(221) Mn5Ga3 surface (Cmmm, orthorhombic), slab: large / RPBE (remark: relaxed again into space group Amm2) / RPBE ΔE_ads(*H): -0.77 eV / RPBE ΔE_ads(*N): -1.05 eV / RPBE adsorption energy difference E_ads(H) − E_ads(N): 0.28 eV
Ba5Si2N6 (P212121) / r²SCAN / modulus of rigidity (G): 26 GPa / Young's modulus: 69 GPa
(631) W5Mo4 surface (I4/mmm, tetragonal) / r²SCAN / specific surface energy: 3.44 J/m^2
SmAsO4 (I41/a) / r²SCAN / formation energy: -2.59 eV/atom
Ta4Ni2C (Fd-3m), (111) surface / RPBE / RPBE ΔE_ads(*N): -2.30 eV
NdHfSbO6 (P312), (11-22) surface / r²SCAN (remark: about 1.9 eV less on a face of like energy; 4f levels left out) / χ (semilocal DFT): 2.82 eV / semilocal IP: 6.98 eV
PZT 20/80 (Cmm2, orthorhombic) / HSEsol / calculated Eg: 3.09 eV
Ga8O5(BO4)(BO3)3 (Cm, monoclinic) / r²SCAN / atomic volume: 11.3 Å3/atom
ScGe2 (Cmcm), (111) surface / r²SCAN+rVV10 / vacuum work function: 4.20 eV
Ta63VN64 (Fm-3m, cubic) / PBEsol / atomic volume: 10.5 Å3/atom
KTiTaO5 (Pnma) / TASK / calculated min. direct gap minus Eg (TASK mGGA): 0.06 eV
MgSnP2 (I-42d, tetragonal) / a fit to the RPA's screening (on r²SCAN's bands) / inverse screening length: 1.17 Å⁻¹